Computed values

r²SCAN predicts that a lithium substitutional on cadmium in zinc-blende cadmium monosulfide has a Bader charge of the Li atom (defect charge +1) of 0.89 e and a Bader charge of the Li atom (defect charge -1) of 0.89 e.
r²SCAN predicts that a lithium substitutional on silicon in 3C-carborundum has a Bader charge of the Li atom (defect charge 0) of 0.86 e, a Bader charge of the Li atom (defect charge -1) of 0.85 e and a Bader charge of the Li atom (defect charge -2) of 0.84 e.
r2SCAN+rVV10 predicts that a top Li atom (originally bonded to 5 F) carrying 1 C2H5 (the surface has 1 F fewer) on LiF(100) slab (1.18 nm² surface cell) has a Bader charge of the Li atom of 0.91 e, a total Bader charge of the ligands of -0.86 e, an outward displacement of the Li atom of 0.05 Å, a length of the Li atom's shortest bond to the surface of 1.95 Å and a number of the Li atom's remaining bonds to the surface of 4.
r²SCAN predicts that interstitial Li in β-MoSi2 (P6222) (remark: may be far off, from a poor partition) has a Bader charge of the Li atom (defect charge +1) of 0.71 e.